r2SCAN ΔSCF on r2SCAN+rVV10 geometries run on fluorinated wurtzite ZnO(10-10), with 11.9 F per nm², surface Zn atom (bonded to 2 F and O, and to Cl of the adsorbate; 1.2 Å below the adsorbate-free surface's top heavy atom) beside reacted TaCl5 (split into Cl4Ta (on F, O and Zn) and Cl (on Zn)), coverage 0.75 per nm² (remark: its lab check passed, but had no case like this; the surface is metastable, as it has a lower form; other products may be lower) finished: Zn 2p3/2 relative binding energy (substrate line set to zero) = 0.51 eV, initial-state contribution to the Zn 2p3/2 core-level shift relative to the substrate peak = -0.03 eV, Zn 2p3/2 core-level shift from the substrate line (final-state part only) = 0.54 eV